Simulation summary

r2SCAN molecular dynamics run on rearranged form of amorphous Al2O3 with F, then modified (O replaced by 2 F: 0.9 per nm²), recoil ejection of AlF from the surface, E_kick = 27.5 eV away from the surface along its normal, on AlF as a whole incl. bridging ligands, single run, 3 Al-O, 1 Al-F and 1 F-Al anchoring bonds, Al 3.95 Å below the topmost atom, 1.11 nm² cell, 0 K (remark: a learned potential made the glass) finished: greatest force pulling the AlF back = 13.45 eV/Å, rise of the AlF at the greatest force = 1.32 Å, angle of its flight from the normal (as the AlF comes clear) = 57 degrees, kinetic energy of its lateral motion (as the AlF comes clear) = 4.85 eV, kinetic energy of its rotation and vibration (as the AlF comes clear) = 0.09 eV, kinetic energy of the slab (as the AlF comes clear) = 2.80 eV